We ran DFT-r2SCAN on Cd5SSe2Te2 (I4mm, #107) and found that its formation energy is -0.5 eV per atom. We ran PET-OMat-S (machine-learned potential) on CsZnSb (R3m, #160) and found that its formation energy is -0.3 eV per atom. When LaGa6Zn (P4/mmm, #123) is calculated with WC, the formation energy is -0.3 eV per atom. When Ag2In (R3m) is calculated with r2SCAN+D3(BJ)-ATM, the formation energy is 0.0 eV per atom. We ran DFT (LDA) on TiS3 (titanium trisulfide) (P21/m, #11) (remark: doubtful: it includes the strain energy of another functional's geometry) and found that its formation energy is -1.2 eV per atom. We ran DFT (LDA) on Sn4RuP4 (P1, #1) (remark: doubtful: it includes the strain energy of another functional's geometry) and found that its formation energy is -0.2 eV per atom. We ran DFT-PBEsol on scheelite-type BaWO4 (I41/a) (started as I41/a) and found that its formation energy is -2.7 eV per atom. As measured, it has a formation enthalpy of -407.7 kcal/mol (298 K). We ran optB86b-vdW on CdHg2TeSSe (P21, #4) (remark: doubtful: it includes the strain energy of another functional's geometry) and found that its formation energy is -0.2 eV per atom. When Mg3TaIr4 (P4/mmm) is calculated with DFT-PBEsol, the formation energy is -0.5 eV per atom. When Heusler VFe2Al is calculated with rSCAN (remark: doubtful: it includes the strain energy of another functional's geometry), the formation energy is -0.3 eV per atom. When Ti2Se (P63/mmc, #194) is calculated with BEEF-vdW, the formation energy is -0.7 eV per atom. When AlTlBi2 (I-42d, #122) is calculated with DFT-HSE06, the formation energy is 0.1 eV per atom. We ran SevenNet-l3i5 (machine-learned potential) on Ti5MoN6 (P-3m1) and found that its formation energy is -1.5 eV per atom. We ran DFT-PBEsol on K2Li2SnTe4 (Fmm2, #42) and found that its formation energy is -0.8 eV per atom. We ran DFT-HSE06 on TaWNb2P4 (Fmm2, #42) and found that its formation energy is -1.0 eV per atom. When CuAgSiSe3 (P21, #4) is calculated with DFT-r2SCAN, the formation energy is -0.3 eV per atom. When LaYO4 (Cm, #8) is calculated with DFT-PBEsol, the formation energy is -3.0 eV per atom. When SrAl2SnO6 (R3, #146) is calculated with SevenNet-l3i5 (machine-learned potential), the formation energy is -2.5 eV per atom. We ran DFT-PBEsol on VPd5Zn (P4/mmm, #123) and found that its formation energy is -0.3 eV per atom. We ran MS0 on Cs2SrMgBr6 (Fm-3m, #225) and found that its formation energy is -2.0 eV per atom. When Sr2CuIrIn4 (Amm2, #38) is calculated with DFT-PBEsol, the formation energy is -0.4 eV per atom. When CaZn2Al2 (I4/mmm, #139) is calculated with DFT-PBEsol, the formation energy is -0.3 eV per atom. We ran DFT-PBEsol on Ba2SrInC (P4/mmm) and found that its formation energy is 0.2 eV per atom. When BaPbTi2O6 (P4mm) is calculated with MACE-MPA-0+D3(BJ) (machine-learned potential), the formation energy is -2.9 eV per atom. When NbVMo2 (Fm-3m, #225) is calculated with DFT-HSE06, the formation energy is -0.1 eV per atom. When Hf2CuNi3Al2 (P-4m2, #115) is calculated with r2SCAN+rVV10, the formation energy is -0.6 eV per atom. We ran PBEsol+D3 on Cs2SnCl5Br (I4mm, #107) and found that its formation energy is -1.7 eV per atom. When BaPdGe2 (R-3m, #166) is calculated with DFT-r2SCAN, the formation energy is -0.7 eV per atom. We ran DFT-r2SCAN on LaCd2SnGe (I4mm, #107) and found that its formation energy is -0.4 eV per atom. When V4Cr3Fe (C2, #5) is calculated with DFT (LDA) (remark: doubtful: it includes the strain energy of another functional's geometry), the formation energy is -0.1 eV per atom. We ran vdW-DF2 on Mg5TaO6 (C2/m, #12) (remark: doubtful: a missing or small moment may come from starting with too little spin, or none) and found that its formation energy is -2.6 eV per atom. When Al4BNSb4 (R3m, #160) is calculated with r2SCAN+SOC, the formation energy is 0.0 eV per atom.